{"formula": "GeBi₂S₂Te₂", "sg": "No. 160", "case": "2D sheet, layer number N = 1", "xc": "r2SCAN+rVV10", "remark": "doubtful", "ionization potential [eV]": 5.84}
{"formula": "Al2SeS", "sg": "R3m", "case": "sheet, 2 layers", "xc": "PBE+D3(BJ)", "remark": "doubtful", "ionization potential [eV]": 5.73}
{"formula": "Sn₃S₂Se₄", "sg": "No. 8", "case": "2D sheet, 2 ML", "xc": "HSE06@PBE", "remark": "doubtful", "ionization potential [eV]": 6.59}
{"formula": "BiSnSbTe₄", "sg": "No. 160", "case": "2D sheet, layer number N = 1", "xc": "rev-vdW-DF2", "ionization potential [eV]": 5.17}
{"formula": "Sc₄YN₅", "sg": "No. 12", "case": "(100)-oriented surface, 9.3 Å slab", "xc": "GGA-PBE", "ionization potential [eV]": 3.75}
{"formula": "HfGeO4", "sg": "I41/a", "case": "(001) surface, 10.6 Å film", "xc": "GGA-PBE", "ionization potential [eV]": 7.53}
{"formula": "In₅AlAs₆", "sg": "No. 8", "case": "(010)-oriented surface, 19.1 Å slab", "xc": "GGA-PBE", "ionization potential [eV]": 4.89}
{"formula": "scandium oxide (Sc₂O₃)", "sg": "No. 167", "case": "(10-11)-oriented surface, 8.9 Å slab", "xc": "WC", "ionization potential [eV]": 5.47}
{"formula": "diamond-cubic Ge", "sg": "Fd-3m", "case": "(001) surface, 14.4 Å film, hydrogen-capped", "xc": "HSE", "ionization potential [eV]": 4.92}
{"formula": "CdSiCl₆", "sg": "No. 146", "case": "2D sheet, layer number N = 1", "xc": "rev-vdW-DF2", "ionization potential [eV]": 7.70}
{"formula": "In₂PAs", "sg": "No. 160", "case": "(11-20)-oriented surface, 6.4 Å slab", "xc": "PW91", "ionization potential [eV]": 5.11}
{"formula": "In₂AsSb", "sg": "No. 156", "case": "(11-20)-oriented surface, 4.4 Å slab", "xc": "MS2", "ionization potential [eV]": 5.26}
{"formula": "InGaP2", "sg": "P3m1", "case": "(11-20) surface, 8.0 Å film", "xc": "r²SCAN", "ionization potential [eV]": 5.65}
{"formula": "beta-GaS", "sg": "P63/mmc", "case": "sheet, 2 layers", "xc": "HSE06@PBE", "ionization potential [eV]": 6.41, "experiment": "GaS (P63/mmc): ionisation energy = 6.5 eV"}
{"formula": "RbCsFCl", "sg": "No. 99", "case": "(110)-oriented surface, 12.6 Å slab", "xc": "r²SCAN", "ionization potential [eV]": 6.11}
{"formula": "WSi₃C₄", "sg": "No. 156", "case": "(11-20)-oriented surface, 6.2 Å slab", "xc": "GGA-PBE", "ionization potential [eV]": 4.93}
{"formula": "Sn₂SSe₃", "sg": "No. 11", "case": "2D sheet, 3 ML", "xc": "r²SCAN", "remark": "doubtful", "ionization potential [eV]": 6.42}
{"formula": "CaZnF4", "sg": "I41/a", "case": "(001) surface, 5.5 Å film", "xc": "LDA", "ionization potential [eV]": 8.40}
{"formula": "Sb₄Se₃S₃", "case": "2D sheet", "xc": "PBE+D3", "remark": "doubtful", "ionization potential [eV]": 6.05}
{"formula": "In2GaAl2As5", "sg": "Cm", "case": "(010) surface, 4.1 Å film", "xc": "PW91", "ionization potential [eV]": 5.30}
{"formula": "In3GaP2As2", "sg": "Cm", "case": "(010) surface, 8.3 Å film", "xc": "GGA-PBEsol", "ionization potential [eV]": 5.11}
{"formula": "indium monotelluride (InTe)", "case": "2D sheet", "xc": "r²SCAN", "ionization potential [eV]": 5.65}
{"formula": "skippenite (Bi2Se2Te)", "sg": "R-3m", "case": "sheet, 3 layers", "xc": "RPBE+D3", "ionization potential [eV]": 5.49}
{"formula": "B₂PSb", "sg": "No. 156", "case": "(11-20)-oriented surface, 6.9 Å slab", "xc": "revPBE", "ionization potential [eV]": 4.73}